When the reaction O-H* + HfI4 → O-HfI3* + HI at a full inhibitor layer of aniline (bound by aniline + OH* → C6H6N* + H2O; 4.2 per nm²), less one molecule per cell, on non-crystalline HfO₂ with 6.7 surface OH groups per square nanometer (surface cell area 1.19 nm², p = 10 Pa) is calculated with transition-state theory on optB88-vdW//r2SCAN+rVV10 (remark: not checked against measurements; one patch of a glass that a learned potential made; with estimated vibrations), the log10 of the rate constant of the reaction from the adsorbed state in s⁻¹ (250 °C) is 2.7.

We ran transition-state theory on rev-vdW-DF2//r2SCAN+rVV10 on the reaction [C2H3O2]* + Hf(NEtMe)4 → NEtMe* + [C2H3O2]Hf(NEtMe)3 (Hf(NEtMe)4 = tetrakis(ethylmethylamido)hafnium) at a full inhibitor layer of acetic acid (bound by AcOH + OH* → C2H3O2* + H2O; 3.4 per nm²) on non-crystalline SiO₂ with 4.1 surface OH groups per square nanometer (surface cell area 1.45 nm², p = 10 Pa) (remark: not checked against measurements; an unconfirmed saddle; one patch of a glass that a learned potential made; the slab has a lower form; with estimated vibrations) and found that its log10 of the rate constant of the reaction from the adsorbed state in s⁻¹ (250 °C) is 5.0.

When the reaction N-H* + HfCp(OMe)3 → N-Hf(OMe)3* + CpH (HfCp(OMe)3 = (cyclopentadienyl)trimethoxohafnium) on a-Si₃N₄ with 4.3 NH₂/nm² and 4.3 NH/nm² (surface cell area 1.16 nm², p = 10 Pa) is calculated with transition-state theory on ωB97M-V//r2SCAN+rVV10 (remark: r2SCAN+rVV10 missed its lab check on sticking probabilities; its edge-sharing tetrahedra may be unusually reactive; one patch of a glass that a learned potential made; the slab has a lower form; with estimated vibrations), the log10 of the rate constant of the reaction from the adsorbed state in s⁻¹ (250 °C) is -0.7.

We ran transition-state theory on rev-vdW-DF2//r2SCAN+rVV10 on the reaction [C6H5N]H* + AlMe3 → [C6H5N]AlMe2* + CH4 (AlMe3 = trimethylaluminium) at a full inhibitor layer of aniline (bound by aniline + OH* → C6H6N* + H2O; 4.5 per nm²) on non-crystalline Al₂O₃ with 7.2 surface OH groups per square nanometer (surface cell area 1.11 nm², p = 10 Pa) (remark: not checked against measurements; one patch of a glass that a learned potential made; the slab has a lower form; with estimated vibrations) and found that its log10 of the rate constant of the reaction from the adsorbed state in s⁻¹ (250 °C) is -7.3.

We ran transition-state theory on rev-vdW-DF2//r2SCAN+rVV10 on the reaction Si-H* + SiHCl3 → Si-SiCl3* + H2 on (110)-oriented silicon terminated with one hydrogen per topmost surface atom (surface cell area 1.25 nm², p = 10 Pa) (remark: this method missed its lab check on sticking probabilities; with estimated vibrations) and found that its log10 of the rate constant of the reaction from the adsorbed state in s⁻¹ (250 °C) is -11.6.

When the reaction HfCl4 → HfCl4* (between the inhibitors) at a full inhibitor layer of trimethoxy(propyl)silane (bound by Si(nPr)(OMe)3 + H* → SiC5H13O2* + CH4O; 2.0 per nm²) on non-crystalline TiO₂ with 4.1 surface OH groups per square nanometer (surface cell area 1.46 nm², p = 10 Pa) is calculated with transition-state theory on HSE06-D3(BJ)//r2SCAN+rVV10 (remark: not checked against measurements; from a constrained structure, not a true saddle; one patch of a glass that a learned potential made; the top may be a constrained point on the way into the layer; with estimated vibrations), the log10 of the rate constant of the reaction from the adsorbed state in s⁻¹ (250 °C) is 4.9.

When the reaction Ru(EtCp)2 → Ru(EtCp)* + EtCp* (Ru(EtCp)2 = bis(ethylcyclopentadienyl)ruthenium) on bare (0001) face of ruthenium (surface cell area 1.01 nm², p = 10 Pa) is calculated with transition-state theory on rev-vdW-DF2//r2SCAN+rVV10 (remark: this method missed its lab check on sticking probabilities; a higher saddle may lie on the way; a structure isn't fully relaxed; crowded by its periodic images; the adsorbed molecule has a nearly broken bond; with estimated vibrations), the log10 of the rate constant of the reaction from the adsorbed state in s⁻¹ (250 °C) is -1.1.

We ran transition-state theory on rev-vdW-DF2//r2SCAN+rVV10 on the reaction Ru(dmbd)(CO)3 → Ru(dmbd)(CO)2* + CO* (Ru(dmbd)(CO)3 = tricarbonyl(2,3-dimethylbutadiene)ruthenium) at a full inhibitor layer of acetic acid (bound by AcOH → C2H3O2* + ½ H2; 6.7 per nm²) on bare (111) face of copper (surface cell area 1.48 nm², p = 10 Pa) (remark: not checked against measurements; a higher saddle may lie on the way; a surface atom is drawn up, over an unknown barrier; from a constrained structure, not a true saddle; with estimated vibrations) and found that its log10 of the rate constant of the reaction from the adsorbed state in s⁻¹ (250 °C) is -11.0.

We ran transition-state theory on optB88-vdW//r2SCAN+rVV10 on the reaction [S]* + Ru(EtCp)2 → EtCp* + [S]Ru(EtCp)* (Ru(EtCp)2 = bis(ethylcyclopentadienyl)ruthenium) at a full inhibitor layer of butanethiol (bound by BuSH → C4H9* + S* + ½ H2; 2.7 per nm²) on bare W(110) (1.48 nm² cell, gas at 10 Pa) (remark: not checked against measurements; an unconfirmed saddle; with estimated vibrations) and found that its log10 of the rate constant of the reaction from the adsorbed state in s⁻¹ (250 °C) is -12.3.

When the reaction MoO2Br2 → MoOBr2* + O* on bare (110) face of molybdenum (surface cell area 1.12 nm², p = 10 Pa) is calculated with transition-state theory on rev-vdW-DF2//r2SCAN+rVV10 (remark: this method missed its lab check on sticking probabilities; a higher saddle may lie on the way; a structure isn't fully relaxed; an unconfirmed saddle; the adsorbed molecule has a nearly broken bond; with estimated vibrations), the log10 of the rate constant of the reaction from the adsorbed state in s⁻¹ (250 °C) is 11.5.